Computed values

Within r2SCAN-D4//ωB97X-D3(BJ), the gas-phase ion-pair formation e⁻ + MgCp(NEt2) → Mg(NEt2)⁺ (rearranged) + Cp⁻ + e⁻ (remark: not checked against measurements) is found to have a minimum energy thermochemically required for the reaction at 0 K of 8.39 eV.
Within B2GP-PLYP-D3(BJ)//ωB97X-D3(BJ), the gas-phase dissociative electron attachment e⁻ + PMe2(NEtMe) → PMe2⁻ + NEtMe (remark: not checked against measurements) is found to have a minimum energy thermochemically required for the reaction at 0 K of 2.38 eV.